First-principles data

| Compound | Symmetry | System | Method | Remark | Result |
|---|---|---|---|---|---|
| (10-10)-oriented trigonal ZrNb$_{2}$CN$_{2}$ surface | P-3m1 | 5.5 Å film | optB88-vdW | - | density of states N(E) averaged over approximately E$_{F}$ ± 0.2 eV 0.567 states/eV per atom |
| MoVS2Se2 | Pm | neutral Se vacancy (site 1 of 4), 24-atom cell, from the pure elements | DFT (r2SCAN) | doubtful: it includes the strain energy of another functional's geometry | formation energy E$_{f}$ 1.92 eV |
| rhombohedral Ba$_{6}$Ni$_{5}$O$_{15}$ | R32 | - | MS1 | - | largest local magnetic moment (spin contribution) 1.656 μB |
| (110)-oriented tetragonal RuIr$_{4}$ surface | I4/m | 17.1 Å film | hybrid DFT (HSE06) | - | E$_{vac}$ − E$_{F}$ 5.00 eV |
| (10-10)-oriented Ti$_{2}$InN MAX phase surface | - | 10.6 Å film | r2SCAN+SOC | doubtful: it includes the strain energy of another functional's geometry | surface energy 2.30 J m-2 |
| (110)-oriented orthorhombic CoPt$_{2}$Ni surface | Pmm2 | 6.5 Å film | EAM (force field) | - | surface energy 2.32 J m-2 |
| (100)-oriented tetragonal Cs$_{2}$NbCl$_{4}$I$_{2}$ surface | I4/mmm | 11.6 Å film | optB88-vdW | doubtful: it includes the strain energy of another functional's geometry | surface energy 0.23 J m-2 |
| Sc$_{3}$Pd$_{2}$Zn | - | (110) slab, about 9 Å thick, with Cu for the outermost Pd | hybrid DFT (HSE06) | - | calculated VBM–CBM gap 0.00 eV |
| trigonal MgCd$_{5}$Se$_{2}$Te$_{4}$ | P3m1 | Br-on-Te substitution (site 3 of 4), 1 in 12 | r2SCAN+rVV10 | doubtful: it includes the strain energy of another functional's geometry | ΔE$_{sub}$ 0.51 eV |
| (0001)-oriented rhombohedral Fe$_{2}$Co$_{3}$ surface | R-3m | 4.0 Å film | hybrid DFT (HSE06) | doubtful: it includes the strain energy of another functional's geometry | surface energy 2.48 J m-2 |
| rhombohedral Cd$_{3}$HgZn$_{3}$S$_{7}$ | R3m | neutral F interstitial, 42-atom cell, from the pure elements | DFT (LDA) | doubtful: it includes the strain energy of another functional's geometry | formation energy E$_{f}$ -2.02 eV |
| BaGaGeH | P3m1 | (11-20) surface, 8.6 Å film | r2SCAN+D3(BJ) | - | surface energy 0.87 J m-2 |